Computed values

amorphous Ta₂O₅ surface with an OH density of 4.7 nm⁻², reaction O-H* + O-Ti(OiPr)3* → (O)2Ti(OiPr)2* + iPrOH (later ligand exchange; following O-H* + Ti(OiPr)4 → O-Ti(OiPr)3* + iPrOH; the grafted Ti is bonded to two O and one OH of the surface), 1.27 nm² cell by RPBE//r2SCAN+rVV10 (remark: r2SCAN+rVV10 missed its lab check on barriers; one patch of a glass that a learned potential made; the path ends above the lowest product, and the step's own rise may be far lower) → overall activation energy, largest rise from any state to a later one, with desorption included 0.62 eV